Simulation summary

| Formula | Symmetry | System | Functional | Calculated electronic band gap [eV] | lab value |
|---|---|---|---|---|---|
| Y3Zr3Sb5As | #8 | - | HSE12 | 0.00 | - |
| CaZnSn | #186 | at 0.5 GPa | DFT-LDA | 0.00 | - |
| PtBiTe | #31 | uniaxial strain ε = +2.4% along [001] | HSE | 0.00 | unstrained PtBiTe (pyrite type): band gap 0 eV (a metal, no gap) |
| Sr2Ga3Ge | #25 | - | r2SCAN+D3(BJ) | 0.00 | - |